Crystal & Symmetry & System & Method & Remark & Result \\
\hline
tetragonal LuTiN₂ & P4/mmm & point defect Ge_N (next to 2 Lu and 4 Ti), 1/16 substitution & PBEsol & - & density of states within about 0.4 eV of the Fermi level 0.292 states/eV per atom \\
tetragonal RuIr & P4/mmm & - & PBE & doubtful & density of states within about 0.4 eV of the Fermi level 0.967 states/eV per atom; energy of mixing from Ir and Ru in the Fm-3m structure -74.36 meV/atom \\
TiNb2MoN4 & P-3m1 & C substituting for N (next to 3 Mo and 3 Nb), 6.25% C & PBEsol & - & density of states within about 0.4 eV of the Fermi level 0.392 states/eV per atom \\
monoclinic NbSiC₂ & Pm & - & LDA & - & density of states within about 0.4 eV of the Fermi level 0.325 states/eV per atom \\
monoclinic PbGe₉ & Cm & - & PBE & - & density of states within about 0.4 eV of the Fermi level 0.085 states/eV per atom \\
tetragonal BaSrNb₂O₆ & P4/mmm & - & PBE & doubtful & density of states within about 0.4 eV of the Fermi level 0.258 states/eV per atom \\
InGaNAs & P3m1 & Sn substituting for As (4-fold site), 1 in 8 & LAK & - & density of states within about 0.4 eV of the Fermi level 0.108 states/eV per atom \\
Ti₂PbC MAX phase & - & point defect Hf_Ti, 1/16 substitution & PBEsol & - & density of states within about 0.4 eV of the Fermi level 0.529 states/eV per atom \\
ScNb2VB4 & Amm2 & - & PBE & - & density of states within about 0.4 eV of the Fermi level 0.455 states/eV per atom \\
ZrTiNbN3 & Imm2 & neutral Zr-on-Ti antisite, 30-atom cell & PBEsol & - & density of states within about 0.4 eV of the Fermi level 0.385 states/eV per atom \\
C49 TiSi₂ & Cmcm & point defect V_Ti×, 30-atom host supercell & LDA & - & density of states within about 0.4 eV of the Fermi level 0.282 states/eV per atom \\
A15 Nb3Al & Pm-3n & - & LDA & - & density of states within about 0.4 eV of the Fermi level 1.271 states/eV per atom \\
C54 TiGe₂ & - & point defect Hf_Ti, Hf doping level: 8.33% & PBEsol & - & density of states within about 0.4 eV of the Fermi level 0.385 states/eV per atom \\
monoclinic LiCo₂O₄ & P2/m & point defect V_O× (5-fold site), 28-atom host supercell & PBE & doubtful & density of states within about 0.4 eV of the Fermi level 0.522 states/eV per atom; spin polarisation near the Fermi level -61.05 % \\
β-CoAl & - & point defect V_Co×, 32-atom host supercell & PBE & - & density of states within about 0.4 eV of the Fermi level 0.444 states/eV per atom \\
monoclinic TiNb₂Mo₄ & Cm & - & r2SCAN+SOC & - & density of states within about 0.4 eV of the Fermi level 0.788 states/eV per atom \\